Calculated properties

Ru [P6₃/mmc, No. 194], substitutional-interstitial Mn-O pair (Mn on the Ru site), 96-atom host supercell by PBEsol on rescaled r2SCAN geometries (remark: not checked against measurements; the functionals find different magnetic states) → binding energy (of the most stable configuration found, positive if they attract) 1.081 eV